First-principles data

According to r2SCAN meta-GGA, the (11-20) NiPt2Co surface (space group R-3m, #166) (slab thickness = 6.7 Å) has an average nearest-neighbor distance of 2.527 Å, a separation of the film's two opposite outermost atomic planes of 5.301 Å and a minimum nearest-neighbour distance of 2.385 Å.
At the r2SCAN meta-GGA level, the (100) NiFeHf6 surface (space group I4/mmm, #139) (slab thickness = 8.9 Å) shows an average nearest-neighbor distance of 2.682 Å, a separation of the film's two opposite outermost atomic planes of 6.683 Å and a minimum nearest-neighbour distance of 2.540 Å.
According to DFT (PBEsol), the (11-20) Al4AgCo2 surface (space group R3m, #160) (slab thickness = 7.0 Å) has an average nearest-neighbor distance of 2.453 Å, a separation of the film's two opposite outermost atomic planes of 5.754 Å and a minimum nearest-neighbour distance of 2.270 Å.
According to DFT (PBEsol), the (110) NbTiSi4 surface (space group F222, #22) (slab thickness = 6.2 Å) has an average nearest-neighbor distance of 2.444 Å, a separation of the film's two opposite outermost atomic planes of 5.566 Å and a minimum nearest-neighbour distance of 2.378 Å.
At the DFT (PBEsol) level, the (0001) SmOF surface (space group R-3m, #166) (slab thickness = 6.4 Å) shows an average nearest-neighbor distance of 2.344 Å, a separation of the film's two opposite outermost atomic planes of 4.623 Å and a minimum nearest-neighbour distance of 2.310 Å.
At the DFT (PBEsol) level, the (100) Bi2In8Au surface (space group C2/m, #12) (slab thickness = 8.5 Å) shows an average nearest-neighbor distance of 2.953 Å, a separation of the film's two opposite outermost atomic planes of 6.498 Å and a minimum nearest-neighbour distance of 2.866 Å.
At the r2SCAN meta-GGA level, the (110) surface of NiZnAl4 (space group I41/amd) (8.2 Å film) shows an average nearest-neighbor distance of 2.424 Å, a separation of the film's two opposite outermost atomic planes of 6.461 Å and a minimum nearest-neighbour distance of 2.365 Å.
At the r2SCAN meta-GGA level, the (100) Cu2HfSi2 surface (space group I4/mmm, #139) (slab thickness = 7.4 Å) shows an average nearest-neighbor distance of 2.399 Å, a separation of the film's two opposite outermost atomic planes of 5.936 Å and a minimum nearest-neighbour distance of 2.296 Å.
According to r2SCAN meta-GGA, the (110) AlZnPtRu surface (space group F-43m, #216) (slab thickness = 17.0 Å) has an average nearest-neighbor distance of 2.581 Å, a separation of the film's two opposite outermost atomic planes of 15.20 Å and a minimum nearest-neighbour distance of 2.536 Å.
At the r2SCAN meta-GGA level, the (11-20) InHf2C surface (space group R3m, #160) (slab thickness = 4.9 Å) shows an average nearest-neighbor distance of 2.365 Å, a separation of the film's two opposite outermost atomic planes of 3.209 Å and a minimum nearest-neighbour distance of 2.111 Å.
According to r2SCAN meta-GGA, the (001) Ga2Y4N surface (space group I4/mmm, #139) (slab thickness = 7.4 Å) has an average nearest-neighbor distance of 2.566 Å, a separation of the film's two opposite outermost atomic planes of 4.808 Å and a minimum nearest-neighbour distance of 2.320 Å.
According to r2SCAN meta-GGA, the (010) HgNa2F4 surface (space group C2/m, #12) (slab thickness = 8.5 Å) has an average nearest-neighbor distance of 2.147 Å, a separation of the film's two opposite outermost atomic planes of 7.117 Å and a minimum nearest-neighbour distance of 2.036 Å.
According to r2SCAN meta-GGA, the (001) Cu2AuPd2 surface (space group C2/m, #12) (slab thickness = 4.3 Å) has an average nearest-neighbor distance of 2.552 Å, a separation of the film's two opposite outermost atomic planes of 3.267 Å and a minimum nearest-neighbour distance of 2.523 Å.
At the r2SCAN meta-GGA level, the (110) surface of Zr8N3O2 (space group C2/m) (11.0 Å film) shows an average nearest-neighbor distance of 2.214 Å, a separation of the film's two opposite outermost atomic planes of 9.318 Å and a minimum nearest-neighbour distance of 2.139 Å.
According to r2SCAN meta-GGA, the (11-20) ordered Cd0.8Hg0.2Se surface (space group R3m, #160) (slab thickness = 4.3 Å) has an average nearest-neighbor distance of 2.581 Å, a separation of the film's two opposite outermost atomic planes of 2.680 Å and a minimum nearest-neighbour distance of 2.580 Å.
According to r2SCAN meta-GGA, the (110) pyrite-type RhO2 surface (slab thickness = 10.2 Å) has an average nearest-neighbor distance of 1.934 Å, a separation of the film's two opposite outermost atomic planes of 9.942 Å and a minimum nearest-neighbour distance of 1.877 Å.
At the DFT (PBEsol) level, the (10-11) Ni2Co3 surface (space group R-3m, #166) (slab thickness = 4.2 Å) shows an average nearest-neighbor distance of 2.339 Å, a separation of the film's two opposite outermost atomic planes of 3.457 Å and a minimum nearest-neighbour distance of 2.331 Å.
According to r2SCAN meta-GGA, the (110) surface of Co3CuAl4 (space group P2/m) (4.6 Å film) has an average nearest-neighbor distance of 2.348 Å, a separation of the film's two opposite outermost atomic planes of 2.711 Å and a minimum nearest-neighbour distance of 2.312 Å.
According to HSE06 hybrid DFT, the (10-10) Zn6S5Se surface (space group P31m, #157) (slab thickness = 17.2 Å) has an average nearest-neighbor distance of 2.327 Å, a separation of the film's two opposite outermost atomic planes of 15.72 Å and a minimum nearest-neighbour distance of 2.245 Å.
According to r2SCAN meta-GGA, the (110) Cu2ScMg surface (space group Fm-3m, #225) (slab thickness = 8.9 Å) has an average nearest-neighbor distance of 2.643 Å, a separation of the film's two opposite outermost atomic planes of 6.895 Å and a minimum nearest-neighbour distance of 2.605 Å.
At the r2SCAN meta-GGA level, the (010) Ni4Pd5 surface (space group Immm, #71) (slab thickness = 8.0 Å) shows an average nearest-neighbor distance of 2.535 Å, a separation of the film's two opposite outermost atomic planes of 6.802 Å and a minimum nearest-neighbour distance of 2.482 Å.
At the r2SCAN meta-GGA level, the (11-20) Hf4C2SiGe surface (space group P-6m2, #187) (slab thickness = 4.9 Å) shows an average nearest-neighbor distance of 2.262 Å, a separation of the film's two opposite outermost atomic planes of 3.253 Å and a minimum nearest-neighbour distance of 2.112 Å.
At the DFT (PBEsol) level, the (101) Al4FeMn surface (space group P4/mmm, #123) (slab thickness = 5.6 Å) (remark: doubtful) shows an average nearest-neighbor distance of 2.527 Å, a separation of the film's two opposite outermost atomic planes of 4.857 Å and a minimum nearest-neighbour distance of 2.464 Å.
At the DFT (PBEsol) level, a thin film exposing the (0001) face of Ge3N4 (~8 Å thick, outermost N replaced by P) shows an average nearest-neighbor distance of 1.839 Å, a distance between the outermost atomic planes of 8.644 Å and a substituent–host NN distance in the slab of 2.344 Å.